DFT results

crystal & space group & case & theory & wavenumber of the most intense Raman band in the 600–1400 cm⁻¹ region [cm-1] & scattering efficiency S of the strongest band at Raman shifts from 600 to 1400 cm⁻¹ [10⁻⁹ per cm and steradian] & Raman efficiency summed over all non-longitudinal modes between 600 and 1400 cm⁻¹ [10⁻⁹ per cm and steradian] & fraction of the full spectrum's integrated Raman intensity due to the strongest line from 600 to 1400 cm⁻¹ [%] & maximum zone-center phonon frequency without the nonanalytic correction [cm-1] \\
\hline
Ba₂HfO₆Pb & R3̄, No. 148 & window: 600 1400 & DFT-PBEsol & 728 & 1676.7 & 1676.7 & 71 & 728 \\
PbSb2O6-type calcium metaantimonate & P3̄1m, No. 162 & window: 600 1400 & DFT (r2SCAN) & 664 & 273.5 & 288.4 & 83 & 665 \\